DFT results

bare, unpassivated (0001) surface of the α polymorph of Al2O3, surface O atom (bonded to H and 3 Al; donating an H bond to O; 0.1 Å below the adsorbate-free surface's top heavy atom) beside reacted acetic acid (split into C2H3O2 (on Al) and H (on O)), surface coverage 0.73 nm⁻² | r²SCAN ΔSCF on r²SCAN+rVV10 geometries (remark: other products may be lower) | O 1s core-electron binding energy (CEBE) from the adsorbate-free substrate's vacuum level on a scale anchored to one measured line 537.26 eV | O 1s binding energy shift relative to the substrate peak 1.92 eV | O 1s BE shift from the substrate line (initial-state part only) 1.33 eV | core-hole screening contribution to the O 1s BE shift relative to the substrate signal 0.59 eV
silanol-terminated SiO2 (α-cristobalite, (101) face) with 4.9 single ≡Si–OH sites per nm², surface O atom (bonded to H and Si, and to Hf of the adsorbate; level with the adsorbate-free surface's top heavy atom) beside the adsorbed product of the step O-HfCl3* + N2H4 → O-HfCl2(NHNH2)* + HCl (earlier: HfCl4 binds at O-H and loses Cl as HCl), surface coverage 0.61 nm⁻² | PBEsol ΔSCF on r²SCAN+rVV10 geometries (remark: its lab check passed, but had no case like this; the product may have lower forms) | O 1s core-electron binding energy (CEBE) from the adsorbate-free substrate's vacuum level on a scale anchored to one measured line 539.27 eV | O 1s binding energy shift relative to the substrate peak 1.33 eV
bare m-HfO2(001) surface, surface O atom (bonded to 3 Hf; 1.7 Å below the surface's top heavy atom; one of 4 alike) | r²SCAN ΔSCF on r²SCAN+rVV10 geometries (remark: its lab check passed, but had no case like this; the surface is metastable, as it has a lower form) | O 1s core-electron binding energy (CEBE) relative to vacuum after calibration to a single measured line 536.33 eV | O 1s binding energy shift relative to the substrate peak 0.28 eV | O 1s BE shift from the substrate line (initial-state part only) 0.07 eV | core-hole screening contribution to the O 1s BE shift relative to the substrate signal 0.21 eV